Calculated properties

1. Sc3P2 (space group Pnma): r²SCAN density 3.46 g/cm³, energy above competing phases -24 meV/atom, cohesive energy 5.20 eV/atom, states at Fermi level 0.51 per eV per atom
2. V5Mo7P4 (vanadium molybdenum phosphide) (space group C2, No. 5): r²SCAN density 7.90 g/cm³, energy above competing phases 42 meV/atom, cohesive energy 5.28 eV/atom, states at Fermi level 0.35 per eV per atom
3. RuCu2AlSi (space group P4/nmm): GGA-PBEsol density 7.68 g/cm³, states at Fermi level 0.24 per eV per atom
4. Mg2Ir3Ge (magnesium iridium germanide) (space group Cmmm, No. 65): r²SCAN density 13.48 g/cm³, energy above competing phases -6 meV/atom, cohesive energy 5.22 eV/atom, states at Fermi level 0.18 per eV per atom
5. Li3AgH (space group P4/mmm): r²SCAN density 3.25 g/cm³, cohesive energy 2.19 eV/atom, states at Fermi level 0.24 per eV per atom
6. Zr3Cd intermetallic (space group P4/mmm, No. 123), spin polarization neglected: r²SCAN density 7.10 g/cm³, states at Fermi level 0.915 per eV per atom
7. Tl2CaF4 (thallium calcium fluoride) (space group Pbca, No. 61): r²SCAN+rVV10 density 6.60 g/cm³, energy above competing phases 64 meV/atom, cohesive energy 4.35 eV/atom
8. Li2PdH2 (space group I4/mmm): r²SCAN density 4.14 g/cm³, energy above competing phases -27 meV/atom, cohesive energy 2.85 eV/atom, states at Fermi level 0.07 per eV per atom
9. TiO(OH)2 (titanium(IV) oxyhydroxide) (space group Amm2, No. 38): r²SCAN+D4 density 3.16 g/cm³
10. KTlTe3 (space group P1): r²SCAN density 5.50 g/cm³, energy above competing phases 32 meV/atom, cohesive energy 2.47 eV/atom
11. PON (phosphoryl nitride) (space group Pnma, No. 62): GGA-PBEsol density 2.26 g/cm³
12. K3H (space group P-3m1): r²SCAN+rVV10 density 1.08 g/cm³, energy above competing phases 50 meV/atom, cohesive energy 1.38 eV/atom, states at Fermi level 0.38 per eV per atom